{"formula": "the 180° domain wall on (10-10) in wurtzite CuBr", "case": "the zigzag inversion boundary IDB*, at +3% biaxial strain across the polar axis", "xc": "r2SCAN+rVV10", "Cu mean bond length (domain interior) [angstrom]": 2.458, "mean bond length of Cu at the wall [angstrom]": 2.465, "average Cu bond length at the saddle point of domain-wall motion [angstrom]": 2.464}
{"formula": "the 180° domain wall on (11-20) in wurtzite CuI", "case": "the armchair inversion boundary, at +3% biaxial strain across the polar axis", "xc": "r2SCAN+rVV10", "Cu mean bond length (domain interior) [angstrom]": 2.623, "mean bond length of Cu at the wall [angstrom]": 2.643, "average Cu bond length at the saddle point of domain-wall motion [angstrom]": 2.624}